When Ga incorporated on the Cd sublattice (Ga(Cd)) in ordered Cd0.5Hg0.5Te (space group I-42d) (1 of 8 replaced) is calculated with r²SCAN (remark: doubtful), the substitutional energy is 0.79 eV.
We ran PBEsol on InGaN2 (space group R3m) and found that its calculated energy gap between occupied and unoccupied states is 0.188 eV.
We ran PBEsol on the (100) surface of YPdAs (space group Pnma) (6.9 Å film) and found that its electron work function is 2.62 eV.
We ran HSEsol on a (11-20) slab of Mg2HgZnS4 (space group P3m1) (9.9 Å thick layer) and found that its ionization potential (IP) is 6.45 eV.
We ran HSE06 on the neutral Te vacancy (V(Te)) (site 1 of 6) in Cd4HgZnTe6 (space group Cm) (36-atom cell, chemical potentials of the pure elements) and found that its formation energy is 2.93 eV.
When a neutral Mn-on-Ru antisite (Mn(Ru)) (next to 12 Mn, 1 Nb and 3 Ru) in NbMn8Ru3 (space group P3m1) (36-atom cell, chemical potentials of the pure elements) is calculated with r2SCAN+rVV10 (remark: doubtful: the cells may be in different spin or electronic states, so their differences needn't come from the stated change), the formation energy is -1.00 eV.
When a film, in (100) orientation, of Ba2SrS3 (approximately 11 Å thick, {110} in cubic notation) is calculated with PBEsol, the unit-cell edge length a is 6.230 Å, the unit-cell parameter b is 13.20 Å, the nearest-neighbor distance averaged over all atoms is 2.977 Å and the thickness t measured between outermost atomic centres is 8.687 Å.
We ran HSE12s on a (110) slab of RhPdNiAl (space group F-43m) (6.3 Å thick layer) and found that its density of states within about 0.2 eV of the Fermi energy is 0.225 states/eV per atom, its spin polarization near the Fermi level is 11.48 % and its largest local spin magnetic moment μ_spin is 1.615 μB.